We ran WC on MnNi3Zn4 (space group P4/mmm, no. 123) and found that its average DOS within approximately ±0.4 eV of the Fermi level is 0.486 states/eV per atom, its spin polarization ratio near the Fermi energy is -23.23 % and its maximum local spin moment is 2.817 μB. We ran RPBE on ZrTiNbN3 (space group P3m1) and found that its average DOS within approximately ±0.4 eV of the Fermi level is 0.391 states/eV per atom. We ran DFT (r2SCAN) on HfSnH4 (space group R-3m, no. 166) and found that its average DOS within approximately ±0.4 eV of the Fermi level is 0.226 states/eV per atom. We ran DFT-LDA on PbSiSn2 (space group R3m, no. 160) and found that its average DOS within approximately ±0.4 eV of the Fermi level is 0.174 states/eV per atom. We ran DFT (PBEsol) on CoPtNi (space group P3m1, no. 156) and found that its average DOS within approximately ±0.4 eV of the Fermi level is 1.175 states/eV per atom, its spin polarization ratio near the Fermi energy is -63.68 % and its maximum local spin moment is 1.859 μB. We ran DFT (r2SCAN) on BaPtAl (space group P-6m2, no. 187) and found that its average DOS within approximately ±0.4 eV of the Fermi level is 0.753 states/eV per atom. We ran DFT (PBEsol) on TaInSe2 (space group P-6m2, no. 187) and found that its average DOS within approximately ±0.4 eV of the Fermi level is 0.393 states/eV per atom. When InBAl2Sb2AsP (space group Pmm2) (1 + 1 superlattice) is calculated with PW91, the average DOS within approximately ±0.4 eV of the Fermi level is 0.058 states/eV per atom.